Simulation summary

aqueous-phase reaction between HF and SiF2(SiH3)2 forming SiF3(SiH3) and SiH4, 1 molar in pure water, molecules treated as undissociated, explicit solvent omitted; ωB97M-V/SMD//B3LYP-D4 (remark: checked against only a few measurements; the continuum hydrates HF too weakly); change in Gibbs energy on reaction at 25 °C -158.3 kJ mol⁻¹; reaction electronic energy -152.3 kJ mol⁻¹
reaction H2O + As(OH)2(OAs(OH)2) → 2 As(OH)3 in aqueous solution, 1 molar in pure water, molecules treated as undissociated, explicit solvent omitted; PBE0-D3(BJ)/SMD//B3LYP-D4 (remark: checked against only a few measurements); change in Gibbs energy on reaction at 25 °C -11.5 kJ mol⁻¹
aqueous-phase reaction between H2O and SiH(OH)2(GeH3) forming Si(OH)3(GeH3) and H2, 1 molar in pure water, molecules treated as undissociated, explicit solvent omitted; PBE0-D3(BJ)/SMD//B3LYP-D4 (remark: checked against only a few measurements); change in Gibbs energy on reaction at 25 °C -83.0 kJ mol⁻¹
the aqueous reaction CH3C(O)OOH + SiH(OH)(GeH3)2 → CH3COOH + Si(OH)2(GeH3)2, undissociated molecules at 1 mol/L in pure water, no explicit solvent; LC-ωPBE-D3(BJ)/SMD//B3LYP-D4 (remark: checked against only a few measurements); change in Gibbs energy on reaction at 25 °C -438.2 kJ mol⁻¹
the aqueous reaction H2O + [GeF5]⁻ → HF + [GeF4(OH)]⁻, undissociated molecules at 1 mol/L in pure water, no explicit solvent; DLPNO-CCSD(T)/CBS//B3LYP-D4 plus ωB97M-V/SMD solvation (remark: checked against only a few measurements; the continuum hydrates HF too weakly); change in Gibbs energy on reaction at 25 °C 19.6 kJ mol⁻¹
aqueous-phase reaction between H2O and GeCl(OH)3 forming HCl and Ge(OH)4, 1 molar in pure water, molecules treated as undissociated, explicit solvent omitted; PBE0-D3(BJ)/SMD//B3LYP-D4 (remark: checked against only a few measurements); change in Gibbs energy on reaction at 25 °C 31.4 kJ mol⁻¹
the aqueous reaction HF + SiH(GeH3)2(SiH3) → SiHF(GeH3)(SiH3) + GeH4, undissociated molecules at 1 mol/L in pure water, no explicit solvent; PBE0-D3(BJ)/SMD//B3LYP-D4 (remark: checked against only a few measurements; the continuum hydrates HF too weakly); change in Gibbs energy on reaction at 25 °C -60.2 kJ mol⁻¹
aqueous-phase reaction between HF and Ge(OH)3(GeH3) forming GeH4 and GeF(OH)3, 1 molar in pure water, molecules treated as undissociated, explicit solvent omitted; PBE0-D3(BJ)/SMD//B3LYP-D4 (remark: checked against only a few measurements; the continuum hydrates HF too weakly); change in Gibbs energy on reaction at 25 °C -20.1 kJ mol⁻¹
aqueous-phase reaction between SiF3(NH2) and H3PO4 giving SiF3(OP(O)(OH)2) and NH3, 1 molar in pure water, molecules treated as undissociated, explicit solvent omitted; ωB97M-V/SMD//B3LYP-D4 (remark: checked against only a few measurements); change in Gibbs energy on reaction at 25 °C -6.7 kJ mol⁻¹; reaction electronic energy -15.2 kJ mol⁻¹
aqueous-phase reaction between H2O and Ge(SiH3)3(SiH2OH) forming SiH2(OH)2 and GeH(SiH3)3, 1 molar in pure water, molecules treated as undissociated, explicit solvent omitted; ωB97M-V/SMD//B3LYP-D4 (remark: checked against only a few measurements); change in Gibbs energy on reaction at 25 °C -89.8 kJ mol⁻¹; reaction electronic energy -69.9 kJ mol⁻¹
aqueous-phase reaction between Cl2 and SiF2(SiH3)2 forming SiF2Cl(SiH3) and SiH3Cl, 1 molar in pure water, molecules treated as undissociated, explicit solvent omitted; r²SCAN-D4/SMD//B3LYP-D4 (remark: checked against only a few measurements); change in Gibbs energy on reaction at 25 °C -383.3 kJ mol⁻¹
aqueous transformation of the reactants HCl and In(OH)2(OIn(OH)2(H2O))(H2O) into the products InCl(OH)2(H2O) and In(OH)3(H2O), 1 molar in pure water, molecules treated as undissociated, explicit solvent omitted; DLPNO-CCSD(T)/CBS//B3LYP-D4 plus ωB97M-V/SMD solvation (remark: checked against only a few measurements); change in Gibbs energy on reaction at 25 °C -59.2 kJ mol⁻¹
aqueous-phase reaction between H2O2 and GeHF(SiH3)2 forming H2O and GeF(OH)(SiH3)2, 1 molar in pure water, molecules treated as undissociated, explicit solvent omitted; ωB97M-V/SMD//B3LYP-D4 (remark: checked against only a few measurements); change in Gibbs energy on reaction at 25 °C -372.3 kJ mol⁻¹; reaction electronic energy -390.5 kJ mol⁻¹
aqueous-phase reaction between Si(CH3)3(OCH2CH3) and H2O forming CH3CH2OH and Si(OH)(CH3)3, 1 molar in pure water, molecules treated as undissociated, explicit solvent omitted; DLPNO-CCSD(T)/CBS//B3LYP-D4 plus ωB97M-V/SMD solvation (remark: checked against only a few measurements); change in Gibbs energy on reaction at 25 °C -7.7 kJ mol⁻¹
aqueous-phase reaction between Si(NH2)4 and H2O2 forming NH3 and Si(NH2)3(OOH), 1 molar in pure water, molecules treated as undissociated, explicit solvent omitted; ωB97M-V/C-PCM//B3LYP-D4 (remark: checked against only a few measurements); change in Gibbs energy on reaction at 25 °C -40.2 kJ mol⁻¹
the aqueous reaction HF + H7F2N3Si3 (SMILES F[Si]1(F)N[SiH2]N[SiH2]N1) → SiF3(NHSiH2NHSiH2NH2), undissociated molecules at 1 mol/L in pure water, no explicit solvent; ωB97M-V/SMD//B3LYP-D4 (remark: checked against only a few measurements; the continuum hydrates HF too weakly); change in Gibbs energy on reaction at 25 °C -41.8 kJ mol⁻¹; reaction electronic energy -81.9 kJ mol⁻¹